1. Al3 N4 Y1 [Cm, monoclinic], bismuth replacing yttrium (Bi_{Y}), chemically ordered alloy: r²SCAN shortest Bi–N separation, defect charge +2 2.06 Å, off-center distance of the Bi dopant, charge state +2 0.04 Å, shortest Bi–N separation, defect charge +1 2.13 Å, off-center distance of the Bi dopant, charge state +1 0.06 Å, shortest Bi–N separation, defect charge 0 2.19 Å, off-center distance of the Bi dopant, charge state 0 0.08 Å